{"compound": "SnPtS4", "space_group": "C2/m", "system": "+3% uniaxial strain along [001], other dimensions held", "method": "PET-OMat-S+D3(BJ) (machine-learned potential)", "E(ε) − E(0) [meV per atom]": 8.663, "uniaxial stress σ (positive in tension) [GPa]": 4.311}
{"compound": "Al₇As₄Sb₃", "space_group": "R3m, #160", "system": "-1.5% (0001) biaxial strain", "method": "MACE-MPA-0+D3(BJ) (machine-learned potential)", "E(ε) − E(0) [meV per atom]": 4.723, "average in-plane stress (tensile positive) [GPa]": -2.039}
{"compound": "Pd6GeSi2", "space_group": "P-62m", "system": "+3% biaxial strain in the (0001) plane, other dimensions held", "method": "MACE-MPA-0 (machine-learned potential)", "E(ε) − E(0) [meV per atom]": 28.68, "average in-plane stress (tensile positive) [GPa]": 9.521}
{"compound": "ordered Mg₀.₅Zn₀.₅O", "space_group": "Pmn2₁, #31", "system": "-1% (001) biaxial strain", "method": "rigid-ion Morse (force field)", "E(ε) − E(0) [meV per atom]": 0.524, "average in-plane stress (tensile positive) [GPa]": -0.670}
{"compound": "CdHgSTe", "space_group": "R3m", "system": "+3% biaxial strain in the (0001) plane, other dimensions held", "method": "PET-OMAD-S (machine-learned potential)", "E(ε) − E(0) [meV per atom]": 16.17, "average in-plane stress (tensile positive) [GPa]": 2.700}
{"compound": "WV", "space_group": "Cmmm, #65", "system": "+2% (001) biaxial strain", "method": "r2SCAN", "remark": "doubtful: it includes the strain energy of another functional's geometry", "E(ε) − E(0) [meV per atom]": 2.636}
{"compound": "AlYO₃", "space_group": "Imma, #74", "system": "under biaxial strain of +2% in the (001) plane, other dimensions fixed", "method": "MACE-MPA-0 (machine-learned potential)", "E(ε) − E(0) [meV per atom]": 9.824, "average in-plane stress (tensile positive) [GPa]": 7.237}
{"compound": "gamma-WO₃", "system": "under uniaxial strain of +1% in the [100] direction", "method": "PBE", "E(ε) − E(0) [meV per atom]": 0.249, "uniaxial stress σ (positive in tension) [GPa]": 1.042}
{"compound": "ScGe₂SbTe₅", "space_group": "P3m1, #156", "system": "under uniaxial strain of +1% in the [11̄00] direction", "method": "rev-vdW-DF2", "E(ε) − E(0) [meV per atom]": 0.516, "uniaxial stress σ (positive in tension) [GPa]": 0.602}
{"compound": "ordered AlAs₀.₅Sb₀.₅", "space_group": "Pmn2₁, #31", "system": "under uniaxial strain of -4.5% in the [010] direction", "method": "MACE-MPA-0 (machine-learned potential)", "E(ε) − E(0) [meV per atom]": 14.30, "uniaxial stress σ (positive in tension) [GPa]": -3.872}
{"compound": "W₂VNb", "space_group": "P2/m, #10", "system": "under uniaxial strain of +1.2% in the [010] direction", "method": "SevenNet-l3i5 (machine-learned potential)", "E(ε) − E(0) [meV per atom]": 1.010, "uniaxial stress σ (positive in tension) [GPa]": 1.704}
{"compound": "ordered Hf₀.₂₅Zr₀.₇₅Se₂", "space_group": "C2/m, #12", "system": "under uniaxial strain of -1.2% in the [100] direction", "method": "r2SCAN", "E(ε) − E(0) [meV per atom]": 0.806, "uniaxial stress σ (positive in tension) [GPa]": -0.779}
{"compound": "ordered In₀.₈₇₅Al₀.₁₂₅As", "space_group": "Pmm2, #25", "system": "+4.5% (001) biaxial strain", "method": "PET-OMAD-S (machine-learned potential)", "E(ε) − E(0) [meV per atom]": 22.34, "average in-plane stress (tensile positive) [GPa]": 2.680}
{"compound": "2H-WSe₂", "space_group": "P6₃/mmc, #194", "system": "under biaxial strain of +1.6% in the (0001) plane, other dimensions fixed", "method": "GFN1-xTB (tight binding)", "E(ε) − E(0) [meV per atom]": 6.036, "average in-plane stress (tensile positive) [GPa]": 3.088}
{"compound": "PtVTe₄", "space_group": "P2/m, #10", "system": "+1.2% (001) biaxial strain", "method": "MACE-MPA-0 (machine-learned potential)", "E(ε) − E(0) [meV per atom]": 1.229, "average in-plane stress (tensile positive) [GPa]": 0.584}
{"compound": "BaZnOS", "space_group": "Cmcm", "system": "-1% uniaxial strain along [100]", "method": "r2SCAN+D3(BJ)-ATM", "E(ε) − E(0) [meV per atom]": 0.650, "uniaxial stress σ (positive in tension) [GPa]": -1.083}
{"compound": "Nb₅Ti₂", "space_group": "C2/m, #12", "system": "-2% (001) biaxial strain", "method": "MACE-MPA-0 (machine-learned potential)", "E(ε) − E(0) [meV per atom]": 4.102, "average in-plane stress (tensile positive) [GPa]": -1.901}
{"compound": "CuPt-ordered Ga₀.₅Al₀.₅As", "space_group": "R3m, #160", "system": "under uniaxial strain of +3.6% in the [0001] direction", "method": "PET-OMAD-S (machine-learned potential)", "E(ε) − E(0) [meV per atom]": 10.54, "uniaxial stress σ (positive in tension) [GPa]": 4.068}
{"compound": "RuCo2NiSi8", "space_group": "P2/m", "system": "-3.6% biaxial strain in the (100) plane", "method": "GFN1-xTB (tight binding)", "E(ε) − E(0) [meV per atom]": 4.170, "average in-plane stress (tensile positive) [GPa]": 1.785}
{"compound": "ordered Hf₀.₅Zr₀.₅O₂", "space_group": "Pmmn, #59", "system": "under uniaxial strain of -1% in the [100] direction", "method": "PET-OMat-S+D3(BJ) (machine-learned potential)", "E(ε) − E(0) [meV per atom]": 0.810, "uniaxial stress σ (positive in tension) [GPa]": -2.375}
{"compound": "ordered Hf₀.₅Zr₀.₅SiO₄", "space_group": "I4̄m2, #119", "system": "-4.5% (001) biaxial strain", "method": "PBEsol", "remark": "doubtful", "E(ε) − E(0) [meV per atom]": 62.69}
{"compound": "CdHgSSe", "space_group": "P3m1", "system": "-1.6% uniaxial strain along [0001]", "method": "MACE-MPA-0 (machine-learned potential)", "E(ε) − E(0) [meV per atom]": 1.369, "uniaxial stress σ (positive in tension) [GPa]": -0.941}
{"compound": "cubic AlLaO₃", "space_group": "Pm3̄m, #221", "system": "under uniaxial strain of -0.8% in the [111] direction", "method": "PBE", "E(ε) − E(0) [meV per atom]": 0.833, "uniaxial stress σ (positive in tension) [GPa]": -2.904}
{"compound": "CrPtO₂", "space_group": "C2/m, #12", "system": "under uniaxial strain of +1.5% in the [001] direction", "method": "SevenNet-l3i5 (machine-learned potential)", "remark": "doubtful", "E(ε) − E(0) [meV per atom]": 1.953, "uniaxial stress σ (positive in tension) [GPa]": 3.824}